crystal & symmetry & case & functional & result & expt. \\
\hline
NbVS5 & P21/m, no. 11 & Ta at the vanadium position, 1 out of 4 & r2SCAN+D3(BJ) & density of electronic states g(E) within roughly 0.4 eV on either side of the Fermi level 0.184 states/eV per atom; spin polarisation in the vicinity of the Fermi level 43.31 %; M_tot per cell 5.869 Bohr magnetons; maximum local spin moment 1.693 Bohr magnetons & - \\
BaSc2Ni9 & R-3m, no. 166 & Lu at the Sc position, with 25% lutetium & SOGGA & density of electronic states g(E) within roughly 0.4 eV on either side of the Fermi level 1.083 states/eV per atom; spin polarisation in the vicinity of the Fermi level -8.03 %; maximum local spin moment 0.110 Bohr magnetons & - \\
ZrFeCoGa & F-43m, no. 216 & - & r2SCAN & density of electronic states g(E) within roughly 0.4 eV on either side of the Fermi level 0.265 states/eV per atom & - \\
La2Au4ZnGa3 & P-4m2, no. 115 & - & PBEsol & density of electronic states g(E) within roughly 0.4 eV on either side of the Fermi level 0.578 states/eV per atom & - \\
Pd10CdNi & C2/m, no. 12 & - & AM05 & density of electronic states g(E) within roughly 0.4 eV on either side of the Fermi level 1.471 states/eV per atom; spin polarisation in the vicinity of the Fermi level -24.65 %; maximum local spin moment 0.939 Bohr magnetons & - \\
Fe5Si3 & P63/mcm & - & rMS-RPBEl & density of electronic states g(E) within roughly 0.4 eV on either side of the Fermi level 0.698 states/eV per atom; spin polarisation in the vicinity of the Fermi level -48.45 %; maximum local spin moment 2.053 Bohr magnetons & ordered moment 1.05 μB (D8_8 (Mn5Si3 type), for Fe, 0 K, 4d site) \\
titanium trialuminide (TiAl3) & I4/mmm, no. 139 & Ta at the Al position (site 5 of 5), with 8.33% tantalum & r2SCAN+rVV10 & density of electronic states g(E) within roughly 0.4 eV on either side of the Fermi level 0.414 states/eV per atom & - \\
Hf3GeN2 & P63/mmc, no. 194 & neutral Hf self-interstitial, 48-atom simulation cell & optB88-vdW & density of electronic states g(E) within roughly 0.4 eV on either side of the Fermi level 0.338 states/eV per atom & - \\